Formula & Symmetry & Theory & Result \\
\hline
TiTaV$_2$O$_8$ & #10 & PBEsol & V–neighbour distance averaged over the 6 closest atoms 1.958 angstrom; Ta–neighbour distance averaged over the 6 closest atoms 1.982 angstrom \\
NbV$_3$O$_8$ & #21 & LDA & V–neighbour distance averaged over the 6 closest atoms 1.919 angstrom \\